DFT results

With r2SCAN+rVV10, we obtain for the (010) surface of Ge2SiS4 (P21/c) (ending in S over 2 S) a surface energy per unit area of 0.2 J m⁻².